Q: What does LAK on r2SCAN geometries give for an O atom (neighbours Ga at 1.82 Å (which has 4 O), Zn at 1.92 Å (4 O), Zn at 1.98 Å (3 O); 2.96 Å from the defect) at interstitial H (charge -1; as H on metal; nearest metals Zn at 1.6 Å, Zn at 1.7 Å, Ga at 2.7 Å, Zn at 3.1 Å and In at 3.1 Å) in amorphous InGaZnO4 of low density (5.24 g/cm³) (remark: such values missed their lab check; a learned potential made the glass; usually not the lowest form at this charge)?
A: The ¹⁷O quadrupolar coupling constant C_Q is 3.51 MHz and the asymmetry ηQ of the quadrupole coupling tensor is 0.68.